DFT results

- SiHCl2/iPr-dad-covered CoSi2(111) (Si-terminated, 0.7 iPr-dad/nm²), 1.49 nm² cell, iPr-dad: 1,4-diisopropyl-1,4-diazabutadiene: RPBE//rev-vdW-DF2 (remark: the same calculation in rev-vdW-DF2 missed its lab check on clean surfaces; the clean surface's cell may differ in width) coverage-induced change in adsorption energy from the clean surface (positive if weaker) -0.12 eV
- alpha-antimony telluride, Au substituting for Sb, for atomic reservoirs at Δμ(Au) = 0 eV and Δμ(Sb) = 0 eV, zero being the pure element: r²SCAN+rVV10 with HSE06 band edges (remark: an unsure finite-size correction; not checked against measurements) formation energy at the VBM for charge state -2 0.57 eV, formation energy with the Fermi level at midgap 0.14 eV
- interstitial-type N defect near the boundary of a SiO2 layer on Si3N4, d = 1.2 Å from interface 1 into a-SiO2, bonding: 1 N (q = +3), 3 Si (q = -3): r2SCAN meta-GGA (remark: one site in one model; includes a wider rearrangement of the stack; the defect moves or rebonds away from this site; not converged with the cell's size; its depth differs with its charge; the same calculation in HSE06 missed its lab check) -1/-3 trap level above the valence band edge of amorphous Si3N4 1.97 eV
- gallium on the silicon site near the interface of Si3N4 on polar-face GaN, interface 1 between GaN (Ga face, (0001)) and amorphous Si3N4, 5.6 Å into the Si3N4, 4 N nearest neighbours: TASK (remark: one site in one model; a metastable level in HSE06; the glass itself may hold the carrier; the same calculation in HSE06 missed its lab check) trap energy E_T − E_V for the 0/-1 transition, with respect to the GaN valence band 0.99 eV
- Ru-for-W substitution at the coincidence interface of Si-terminated 3C-SiC(111) on tetragonal WSi2(110), solute coverage 1 atom per 0.71 nm², 4:9 coincidence cell, 0.2° rotation, SiC strained -1.7% and -2.5%: DFT (PBEsol) (remark: the same calculation in r2SCAN missed its lab check; an idealized interface, with no sites tried inside the SiC; includes a transfer of charge that parted faces wouldn't have) Rice-Wang strengthening energy per solute atom (positive = strengthening, negative = embrittling), solute remaining on the SiC surface 2.92 eV
- H-terminated Ge(001)-(2×1), reaction Si3H8(g) + H* → SiH3* + Si2H6(g) (exchange with a surface group; the two bonds swap partners) at a surface Sn atom next to Ge, slab model with a 2.56 nm² lateral cell: r²SCAN+rVV10 change in activation energy on including ZPE, with the adsorbed state as the initial state -0.01 eV, ΔZPE of the transition state relative to the separated reactants 0.03 eV, change in the pre-reaction adsorption energy on including ZPE 0.04 eV, ZPE contribution to the overall reaction energy, with reactants and products both at infinite separation 0.02 eV
- non-crystalline Ga-Zn oxide of metal composition Ga:Zn = 1:5, O atom (neighbours Zn at 1.89 Å (which has 4 O), Ga at 1.90 Å (5 O), Zn at 1.94 Å (4 O); 3.5 Å from the defect) at an O vacancy (charge 0; the missing O was bonded to 1 Ga and 3 Zn; nearest metals Zn at 1.6 Å, Ga at 1.6 Å, Zn at 2.4 Å, Zn at 2.4 Å and Ga at 3.2 Å), spectral broadening 1 eV, measured ZnO peak used as the energy calibration standard: LAK with a full core hole on r²SCAN geometries (remark: such values missed their lab check; a learned potential made the glass) O K-edge absorption onset at a cross section of 0.25 Mb 531.63 eV, E_centroid (O K-edge XAS, 528–548 eV) 538.80 eV, O K-edge XAS peak position (1st of 4 peaks) 534.6 eV, O K-edge XAS peak position (peak 2 of 4) 538.3 eV, hν at O K-edge XAS peak 3 of 4 542.6 eV, X-ray absorption peak energy E_p (O K edge, 4th of 4 peaks) 546.2 eV
- Si dangling bond back-bonded to three Si atoms near the Al2O3/Si(001) interface, 0.5 Å into the Si from interface 2, the lower (001) face of Si against Al2O3, total charge 0, reaction: Si-H + H2O → Si-OH + H2: HISS (remark: one path at one site in one model; not checked against measurements) barrier height for the reverse reaction 2.33 eV